Calculated properties

HSE06 predicts that zincblende MgSe (under biaxial strain of +0.75% in the (111) plane) has a calculated band gap of 3.5 eV. When unstrained MgSe (zinc blende, F-43m) is measured, the band gap is 4.05 eV (300 K).